RuB2 (Pmmn), (100) surface plane, 14.3 Å film; DFT (r2SCAN); γ_surf 2.70 J/m2
Zr2PdAl (P4/mmm), (110) surface, 6.4 Å film; hybrid DFT (HSE06) (remark: doubtful: it includes the strain energy of another functional's geometry); γ_surf 1.62 J/m2
Ca2ZnGa6 (C2/m), (110) surface plane, 5.0 Å film; DFT-PBEsol; γ_surf 0.81 J/m2
Cr4AlGeC2 (P-6m2), (11-20) surface plane, 7.1 Å film; DFT-PBEsol; γ_surf 2.64 J/m2
Mg5Zn (R32), (10-10) surface plane, 6.2 Å film; PET-OMAD-S (machine-learned potential); γ_surf 0.74 J/m2
SrRu2Ge2 (I4/mmm), (101) surface plane, 11.9 Å film; DFT (r2SCAN); γ_surf 1.64 J/m2
wolframite-type MgWO4 (P2/c), (001) surface, 7.4 Å film; LAK (remark: doubtful: it includes the strain energy of another functional's geometry); γ_surf 1.38 J/m2
TaCo4Al3 (I4/mmm), (100) surface plane, 6.1 Å film; PET-OMat-S (machine-learned potential); γ_surf 1.98 J/m2
TiMnIrZn (F-43m), (110) surface, 4.2 Å film; DFT-PBEsol (remark: doubtful); γ_surf 2.01 J/m2
Ti6WAl5 (Cmmm), (010) surface plane, 12.3 Å film; DFT-PBEsol; γ_surf 1.90 J/m2
CaPd2GaGe (P4/nmm), (100) surface plane, 6.2 Å film; vdW-DF-cx (remark: doubtful: it includes the strain energy of another functional's geometry); γ_surf 1.28 J/m2
LiRhSe2 (P-3m1), (10-10) surface plane, 13.0 Å film; hybrid DFT (HSE06) (remark: doubtful: it includes the strain energy of another functional's geometry); γ_surf 0.80 J/m2